Computed values

Formula, Symmetry, Case, Functional, Result
tetragonal Ag2ZnO4, "I4_1/a, tetragonal", -, HSE, calculated bandgap 2.2 eV
tetragonal ZrNb2Si2, "P4/mbm, tetragonal", -, r²SCAN+SOC, cell volume per atom 17 Å³/atom
rhombohedral BaAu2Sn, "R-3m, rhombohedral", -, GGA-PBEsol, product of resistivity and electron mean free path in the ab plane 11.72 10⁻¹⁶ Ω m²; ρλ product along [001] 92.22 10⁻¹⁶ Ω m²; isotropic Poisson ratio (VRH) 0.339; polycrystalline longitudinal sound velocity 2.776 km s⁻¹; polycrystalline transverse sound velocity 1.372 km s⁻¹; θD from the mean sound velocity 152.9 K
tetragonal LiAgAl2Te4, "I-4, tetragonal", -, HSEsol, calculated bandgap 2.8 eV
alpha-elemental bismuth, -, -0.8% equibiaxial strain in (11-20), LDA, density of states N(E) averaged over approximately EF ± 0.2 eV 0.092 states/eV per atom
Ag2CdSnSe4, Pm, -, r²SCAN, largest normal-mode wavenumber at the simulation cell's Brillouin-zone center 237.0 1/cm
rhombohedral ordered Hg0.25Zn0.75Se, "R3m, rhombohedral", -, PET-OMat-S (machine-learned potential), frequency of the lowest Γ-point optical mode (negative values denote imaginary frequencies) 26.75 1/cm
B2AsSb, R3m, -, r²SCAN, calculated density 5.700 g/cm3; mean nearest-neighbour distance 2.130 angstrom; lattice parameter along the a axis 3.556 angstrom; cell length c 34.84 angstrom; average nearest-neighbor distance at the 4-coordinate As site 2.135 angstrom